DFT results

Within MACE-MPA-0 (machine-learned potential), the (001) surface of beta-ZrSi in Cmcm (9.4 Å film) is found to have a surface energy of 1.89 J/m2. Within PBEsol, the (110) facet of Ni1 Pd1 Si2 in Pmm2, orthorhombic (t_film = 6.8 Å) is found to have a work function of 4.85 eV. A sheet of 6R-TaS2 in R3m (4 layers) was studied in PBE, where its density of states within about 0.2 eV of the Fermi level equals 0.546 states/eV per atom. Within WC, the (100) surface of IrTe2 in C2/m (10.0 Å film) (remark: doubtful: it includes the strain energy of another functional's geometry) is found to have a surface energy of 0.70 J/m2. Ge6 Mo1 W2 in C222, orthorhombic was studied in PBE, where its volume equals 15.6 Å³/atom. The (010) facet of Hg2 S4 Se1 Zn3 in Imm2, orthorhombic (t_film = 4.0 Å) was studied in PBEsol, where its mean distance to the nearest neighbour equals 2.306 Å, its distance between the film's outermost nuclei equals 4.620 Å and its shortest distance between two atoms equals 2.233 Å. Within PBEsol, As2 Ga10 P7 Sb1 in Pm, monoclinic is found to have an electron effective mass of 0.10 m_e. Substitutional germanium on the gallium site (GeGa) in cubic gallium arsenide (1 out of 16) was studied in PBE, where its theoretical gap between filled and empty levels equals 0.000 eV. Eu1 Ge2 Si2 Sr1 in Imm2, orthorhombic was studied in r2SCAN (remark: doubtful: it includes the strain energy of another functional's geometry), where its energy of mixing from SrEuGe4 and SrEuSi4 in the I-4m2 structure equals 15.93 meV/atom. Within PBEsol, substitutional gallium on the germanium site (GaGe) in Ge1 Si4 in C2/m, monoclinic (1 out of 6) is found to have a lattice constant a of 6.717 Å, a lattice constant b of 3.881 Å, a lattice constant c of 15.91 Å, a mean distance from the doped site to its 4 nearest neighbours of 2.377 Å and a change in volume per atom of 0.043 %. Mg2Zn5O7 in R3m was studied in r2SCAN, where its lattice constant a equals 3.224 Å and its lattice constant c equals 55.07 Å. Within PBE, a neutral bromine-site vacancy (VBr) (site 2 of 3) in cesium tetrabromoaluminate in Pnma, orthorhombic (24-atom supercell) is found to have a mean outward shift of the defect site's first shell of neighbours of -0.158 Å and a largest shift of a host atom of 0.951 Å. The (001) surface of CoFe in Imma (4.0 Å film) was studied in MACE-MPA-0 (machine-learned potential), where its surface energy equals 2.17 J/m2. Within PET-OMat-S (machine-learned potential), Pb5 Se4 Te1 in C2/m, monoclinic is found to have a shear modulus (Hill average) of 21.63 GPa and a Young's modulus (Hill average) of 55.42 GPa. Within PBE+D3(BJ), Bi1 Sb1 Se1 Te2 in R3m, rhombohedral is found to have a volume of 30.7 Å³/atom. Cd1 Mg5 S1 Se2 Te3 in Cm, monoclinic was studied in PBE, where its electron effective mass equals 0.20 m_e. Within r2SCAN+D3(BJ), a (001) film of strontium disilicide (~8 Å thick) is found to have a work function of 3.68 eV. Within PBEsol, the (0001) surface of ilmenite-type MgGeO3 in R-3 (13.9 Å film) (remark: doubtful: it includes the strain energy of another functional's geometry) is found to have a surface energy of 0.98 J/m2. A neutral lithium-site vacancy (VLi) in Al1 Li1 O6 Sn2 in R3, rhombohedral (40-atom supercell) was studied in PBE+D3, where its net spin moment of the cell equals 1 μB and its largest spin moment on one atom equals 0.203 μB. The (112̄0) facet of Ge2 Pb1 Si1 in R3m, rhombohedral (t_film = 6.2 Å) was studied in PBEsol, where its mean distance to the nearest neighbour equals 2.525 Å, its distance between the film's outermost nuclei equals 5.117 Å and its shortest distance between two atoms equals 2.431 Å. Experiment gives SiO2 (amorphous) an ionisation energy of 9.4 eV. Within HSE06@PBE, the (001) surface of α-cristobalite SiO2 in P41212 (8.9 Å film) is found to have an ionization potential of 9.51 eV. Substitutional phosphorus on the oxygen site (PO) (site 3 of 3) in O6 Si2 Ti1 in C2, monoclinic (1 out of 24) was studied in SevenNet-0+D3(BJ) (machine-learned potential), where its substitution energy equals 5.72 eV. A neutral silver-site vacancy (VAg) (next to 9 Ag and 3 Au) in Ag3 Au1 in P6̄m2, hexagonal (36-atom supercell) was studied in PBEsol, where its density of states within about 0.4 eV of the Fermi level equals 0.315 states/eV per atom. Within PBE, the (010) surface of W3Ge2Si4 in Fmm2 (13.8 Å film) is found to have a density of states within about 0.2 eV of the Fermi level of 0.523 states/eV per atom.